DFT results

wurtzite cadmium selenide (P63mc, no. 186), substitutional Nb impurity at the Cd site, 25% Nb-doped by LDA (VWN) (remark: doubtful: the moment doesn't fit the electron count, so bands are partly filled on this k-mesh) → calculated widest gap near the Fermi level 0.533 eV, calculated gap between filled and empty levels 0.000 eV [observed: undoped CdSe (P63mc): band gap 1.8 eV (0 K)]